Simulation summary

With HSE06+D3, we obtain for triclinic NO2 (P-1) (at a pressure of 3 GPa) a largest O–ligand distance in the first coordination shell of 1.188 angstrom and a relative volume change of -16.27 %.